Computed values

Calculations on the reaction O-AlCl2* + H2O → O-AlCl(OH)* + HCl (co-reactant's ligand exchange; following O-H* + AlCl3 → O-AlCl2* + HCl; the grafted Al is bonded to one O and one OH of the surface) on hexagonal La2O3(0001) hydroxylated to 10.0 OH/nm² (1.20 nm² supercell) with HSE06-D3(BJ)//r2SCAN+rVV10 (remark: not checked against measurements) yield an E_ads before reaction (negative = bound) of -0.84 eV. Calculations on the reaction O-H* + SnH4 → O-SnH3* + H2 (first ligand exchange) on hydroxylated rutile-SnO2(110) carrying 4.7 terminal OH nm⁻² and 4.7 bridging OH nm⁻² (1.29 nm² supercell) with ωB97M-V//r2SCAN+rVV10 (remark: not checked against measurements; sensitive to the slab's thickness) yield an E_ads before reaction (negative = bound) of -0.33 eV, a reaction energy ΔE, separated reactants → separated products of -0.16 eV, an energy of the separated products relative to the separated reactants, at the best site found of -0.40 eV, a pre-desorption reaction energy, from separated reactants to adsorbed products of -0.25 eV and a desorption energy of the gas-phase product of 0.09 eV. With rev-vdW-DF2//r2SCAN+rVV10, we obtain for the reaction AlCl3(g) → AlCl2* + Cl* (dissociative adsorption) at the two atoms of one dimer (bare Ge and bare Ge) on otherwise H-terminated Ge(001)-(2×1) (2.56 nm² supercell) (remark: not checked against measurements) an E_ads before reaction (negative = bound) of -1.52 eV and an E(product) − E(separated reactants) of -1.09 eV. With HSE06-D3(BJ)//r2SCAN+rVV10, we obtain for the reaction Ga(CH3)3(g) → Ga(CH3)2* + CH3* (dissociative adsorption; Ga(CH3)2 goes to the As atom and CH3 to the Ga atom) at two bonded surface atoms (bare Ga and bare As) on pristine GaAs(110) surface with +1.5% strain applied in the surface plane (1.39 nm² supercell) (remark: not checked against measurements) an E_ads before reaction (negative = bound) of -1.14 eV and an E(product) − E(separated reactants) of -1.66 eV. Calculations on the etch step Br2(g) → Br (on 1 Al) + Br (on 1 O), with the surface's O-Al formed (Br2 breaking its Br-Br bond) on bare α-Al2O3(0001) (1.37 nm² cell) with rev-vdW-DF2//r2SCAN+rVV10 (remark: not checked against measurements) yield an adsorption energy E_ads before reaction (negative = exothermic) of -0.77 eV and an energy change on forming the product from the separated reactants of -0.48 eV. Calculations on the reaction PH3(g) → PH2* + H* (dissociative adsorption; PH2 goes to the Ga atom and H to the N atom) at two bonded surface atoms (bare Ga and bare N) on GaN(11-20) (clean surface) (cell area 1.14 nm²) with HSE06-D3(BJ)//r2SCAN+rVV10 (remark: not checked against measurements) yield an adsorption energy E_ads of the reactant (negative = exothermic) of -1.07 eV and an E(product) − E(separated reactants) of -1.77 eV. With r2SCAN+rVV10, we obtain for the reaction Ga-O-H* + Sn(NMe2)4 → Ga-O-Sn(NMe2)3* + HNMe2 (next cycle's ligand exchange; following O-H* + GaMe3 → O-GaMe2* + CH4 and then O-GaMe2* + H2O → O-GaMe(OH)* + CH4 and then O-GaMe(OH)* + H2O → O-Ga(OH)2* + CH4; the grafted Ga is bonded to one O and one OH of the surface) on α-cristobalite SiO2(101) with 4.9 single silanols per nm² (1.63 nm² cell) (remark: not checked against measurements; includes a rearrangement of the surface; the starting surface has a lower form) an adsorption energy E_ads of the reactant (negative = exothermic) of -2.04 eV. With RPBE//r2SCAN+rVV10, we obtain for the reaction GaMe3 → GaMe2* + Me* (dissociative adsorption) on clean cobalt (0001) surface (0.84 nm² supercell) (remark: not checked against measurements) an E_ads before reaction (negative = bound) of 0.39 eV, an E(product) − E(separated reactants) of -0.46 eV and a reaction energy at the most stable site found, from separated reactants to product of -0.52 eV. Calculations on the reaction ZnEt2 → ZnEt* + Et* (dissociative adsorption) on bare RuO2(110) (1.18 nm² cell) with rev-vdW-DF2//r2SCAN+rVV10 (remark: not checked against measurements; its electronic state is in doubt; r2SCAN+rVV10's magnetism here may be an artefact) yield an E_ads before reaction (negative = bound) of -1.36 eV, an E(product) − E(separated reactants) of -2.13 eV and a reaction energy at the most stable site found, from separated reactants to product of -2.91 eV. Calculations on the etch step (*N)2(*NH)Ge(NH2) + HCl(g) → (*N)2(*NH)GeCl + NH3(g) (HCl replacing NH2; Ge in place of the reacting Si atom) on β-Si3N4(0001) with 6.0 NH2 and 6.0 NH per nm² (1.50 nm² cell) with RPBE//r2SCAN+rVV10 (remark: not checked against measurements; a proton is already shared or passed in the adsorbed state) yield an adsorption energy E_ads before reaction (negative = exothermic) of -0.52 eV. With RPBE//r2SCAN+rVV10, we obtain for the ligand transfer F* + SiHCl(CH3)2 → Cl* + SiHF(CH3)2, which hands Cl to a top Ca atom (originally bonded to 7 F) on CaF2(111) (1.52 nm² supercell) (remark: not checked against measurements) an E_ads before reaction (negative = bound) of 0.21 eV, an overall reaction energy, separated reactants to separated products of -0.32 eV, an energy of the adsorbed product state with respect to the separated reactants of -0.13 eV and a desorption energy of the volatile product of -0.19 eV. Calculations on the ligand transfer F* + NbCl5 → Cl* + NbFCl4, which hands Cl to a top Ga atom (originally bonded to 5 F) on GaF3(01-12) at its fivefold site (2.01 nm² cell) with rev-vdW-DF2//r2SCAN+rVV10 (remark: not checked against measurements) yield an E_ads before reaction (negative = bound) of -1.43 eV. Calculations on the reaction H(g) + F* → HF(g) (abstraction by a radical) at a surface Si atom on F-terminated Si(111) (1.15 nm² supercell) with HSE06-D3(BJ)//r2SCAN+rVV10 (remark: not checked against measurements) yield an E_ads before reaction (negative = bound) of -0.01 eV, a pre-desorption reaction energy, from separated reactants to adsorbed products of -0.59 eV and a desorption energy of the gas-phase product of 0.24 eV. With r2SCAN+rVV10, we obtain for the ligand transfer F* + GeCl4 → Cl* + GeFCl3, which hands Cl to a top Al atom (originally bonded to 4 F and 2 O) on amorphous AlOF (1.39 nm² cell) (remark: not checked against measurements; one site of one small amorphous model; the starting site has a lower form) an E_ads before reaction (negative = bound) of -0.54 eV, an overall reaction energy, separated reactants to separated products of 0.41 eV, an energy of the adsorbed product state with respect to the separated reactants of -0.58 eV and a desorption energy of the volatile product of 0.99 eV. With ωB97M-V//r2SCAN+rVV10, we obtain for the ligand transfer F* + SiCl4 → Cl* + SiFCl3, which hands Cl to a top Mg atom (originally bonded to 5 F) on MgF2(110) (1.58 nm² cell) (remark: not checked against measurements) an E_ads before reaction (negative = bound) of -0.71 eV and an energy of the adsorbed product state with respect to the separated reactants of -0.42 eV. Calculations on the ligand transfer O* + SOBr2 → O-SOBr* + Br*, which hands Br to a top In atom (originally bonded to 5 O) on adsorbate-free In2O3(111) (bixbyite) (1.78 nm² supercell) with rev-vdW-DF2//r2SCAN+rVV10 (remark: not checked against measurements) yield an E_ads before reaction (negative = bound) of -0.90 eV and an energy of the product relative to the separated reactants of -1.24 eV. With HSE06-D3(BJ)//r2SCAN+rVV10, we obtain for the reaction ZnEt2 → ZnEt* + Et* (dissociative adsorption) on bare monoclinic WO3(001) (1.08 nm² supercell) (remark: not checked against measurements; crowded by its periodic images) an E_ads before reaction (negative = bound) of -1.05 eV. Calculations on the reaction OH* + N2H4 → NHNH2* + H2O (surface group's replacement) on hydroxyl-terminated β-Ga2O3(010), 5.8 terminal OH and 5.8 bridging OH per nm² (1.37 nm² supercell) with RPBE//r2SCAN+rVV10 (remark: not checked against measurements) yield an E_ads before reaction (negative = bound) of -0.51 eV, a reaction energy ΔE, separated reactants → separated products of 0.92 eV, an energy of the separated products relative to the separated reactants, at the best site found of 0.32 eV, a pre-desorption reaction energy, from separated reactants to adsorbed products of 0.57 eV and a desorption energy of the gas-phase product of 0.35 eV. Calculations on the reaction O-H* + NbF5 → O-NbF4* + HF (first ligand exchange) on hydroxylated m-HfO2(-111) (2.3 terminal OH nm⁻², 2.3 bridging OH nm⁻²) (cell area 1.31 nm²) with HSE06-D3(BJ)//r2SCAN+rVV10 (remark: not checked against measurements; other bonds change too) yield an adsorption energy E_ads of the reactant (negative = exothermic) of -3.52 eV. With HSE06-D3(BJ)//r2SCAN+rVV10, we obtain for the reaction O-InEt2* + H2O → O-InEt(OH)* + C2H6 (co-reactant's ligand exchange; following O-H* + InEt3 → O-InEt2* + C2H6; the grafted In is bonded to two O of the surface) on a-InGaZnO4 slab with a surface OH concentration of 6.9 per nm² (cell area 1.16 nm²) (remark: not checked against measurements; one patch of a glass that a learned potential made) an adsorption energy E_ads of the reactant (negative = exothermic) of -0.80 eV and an E(separated products) − E(separated reactants) at the best site found of -0.98 eV. With r2SCAN+rVV10, we obtain for the etch step CF4(g) → CF3 (on 1 Au) + F (on 3 Au) (CF4 breaking its C-F bond) on bare Au(111) (1.16 nm² cell) (remark: not checked against measurements) an E_ads before reaction (negative = bound) of -0.24 eV and an energy of the product relative to the separated reactants of 1.05 eV. Calculations on the etch step (*Ge)(*Si)(*SiH)GeF + HF(g) → (*Si)(*SiH)GeF2 + *GeH (HF breaking the Ge-Ge back bond) on Si0.5Ge0.5(100)-(2×1), with one H on each dimer atom (at the Ge that starts bonded to F at 1.77, Si at 2.40, Si at 2.47 and Ge at 2.44 Å, whose 2.44 Å bond breaks, 1.22 nm² cell) with HSE06-D3(BJ)//r2SCAN+rVV10 (remark: not checked against measurements; one random arrangement of the alloy) yield an adsorption energy E_ads before reaction (negative = exothermic) of -0.48 eV and an energy change on forming the product from the separated reactants of 0.31 eV. With RPBE//r2SCAN+rVV10, we obtain for the reaction AsH3(g) → AsH2* + H* (dissociative adsorption; AsH2 goes to the Ga atom and H to the N atom) at two bonded surface atoms (bare Ga and bare N) on clean GaAs(110) (1.35 nm² cell) (remark: not checked against measurements) an E_ads before reaction (negative = bound) of -0.08 eV and an E(product) − E(separated reactants) of -1.20 eV. With HSE06-D3(BJ)//r2SCAN+rVV10, we obtain for the ligand transfer F* + In(CH3)3 → CH3* + InF(CH3)2, which hands CH3 to a top Sc atom (originally bonded to 5 F) on ScF3(100) at its fivefold site (1.62 nm² supercell) (remark: not checked against measurements) an E_ads before reaction (negative = bound) of -1.48 eV and a reaction energy from the separated reactants to the separated products, in the surface's lowest form found of 1.71 eV. Calculations on the etch step *NH + HF(g) → F (on 1 Ti) + *NH-H (HF splitting its H-F bond) on TiN(111), with a full layer of NH in the places of the next N (0.93 nm² supercell) with RPBE//r2SCAN+rVV10 (remark: not checked against measurements) yield an E_ads before reaction (negative = bound) of -0.15 eV. With RPBE//r2SCAN+rVV10, we obtain for the reaction B(C2H5)3(g) → B(C2H5)2* + C2H5* (dissociative adsorption; B(C2H5)2 goes to the N atom and C2H5 to the Al atom) at two top atoms that face each other across a trough (bare Al and bare N) on AlN(10-10) (clean surface) (cell area 1.23 nm²) (remark: not checked against measurements) an adsorption energy E_ads of the reactant (negative = exothermic) of 0.13 eV and an E(product) − E(separated reactants) of 0.05 eV. With HSE06-D3(BJ)//r2SCAN+rVV10, we obtain for the ligand transfer F* + BCl3 → Cl* + BFCl2, which hands Cl to a top Hf atom (originally bonded to 6 F) on amorphous HfOF2 (1.39 nm² cell) (remark: not checked against measurements; one site of one small amorphous model) an E_ads before reaction (negative = bound) of -0.70 eV, an overall reaction energy, separated reactants to separated products of -0.37 eV, an energy of the adsorbed product state with respect to the separated reactants of -0.73 eV and a desorption energy of the volatile product of 0.36 eV. Calculations on the etch step CCl4(g) → CCl3 (on 2 Ti) + Cl (on 1 Ti), where the CCl3 is held only through its Cl, with no bond from its C to the surface (CCl4 breaking its C-Cl bond) on tetragonal SrTiO3(001) (clean, TiO2-terminated) (1.21 nm² supercell) with HSE06-D3(BJ)//r2SCAN+rVV10 (remark: not checked against measurements) yield an E_ads before reaction (negative = bound) of -0.82 eV and a reaction energy of the same dissociation from separated reactants to the lowest-energy product found (bonding may differ from the equation) of -2.99 eV. Calculations on the reaction Al(CH3)3(g) → Al(CH3)2* + CH3* (dissociative adsorption; Al(CH3)2 goes to the N atom and CH3 to the In atom) at two bonded surface atoms (bare In and bare N) on clean InN(11-20) (1.40 nm² cell) with r2SCAN+rVV10 (remark: not checked against measurements) yield an E_ads before reaction (negative = bound) of -2.81 eV and an E(product) − E(separated reactants) of -2.56 eV. With RPBE//r2SCAN+rVV10, we obtain for the ligand transfer F* + Sn(CH3)4 → CH3* + SnF(CH3)3, which hands CH3 to a top Li atom (originally bonded to 5 F) on LiF(100) (1.18 nm² supercell) (remark: not checked against measurements) an E_ads before reaction (negative = bound) of 0.29 eV, an overall reaction energy, separated reactants to separated products of 2.47 eV, an energy of the adsorbed product state with respect to the separated reactants of 2.58 eV and a desorption energy of the volatile product of -0.11 eV. Calculations on the etch step (*C)3CH + H2O(g) → (*C)2CH(OH) + *CH (H2O breaking the C-C back bond) on H-passivated diamond(111), one H on each top C atom (cell area 0.88 nm²) with HSE06-D3(BJ)//r2SCAN+rVV10 (remark: not checked against measurements) yield an adsorption energy E_ads before reaction (negative = exothermic) of -0.11 eV, an energy change on forming the product from the separated reactants of 5.37 eV and a reaction energy from separated reactants to product at the most favorable site found of 5.32 eV. With RPBE//r2SCAN+rVV10, we obtain for the reaction S-H* + AlMe3 → S-AlMe2* + CH4 (first ligand exchange) on zinc-blende ZnS(110) covered with one H2S per outermost Zn, of which one third are split into SH and H (1.22 nm² supercell) (remark: not checked against measurements; the reference surface relaxed to a lower form) an E_ads before reaction (negative = bound) of -0.10 eV, a reaction energy ΔE, separated reactants → separated products of -1.91 eV, a pre-desorption reaction energy, from separated reactants to adsorbed products of -1.80 eV and a desorption energy of the gas-phase product of -0.12 eV.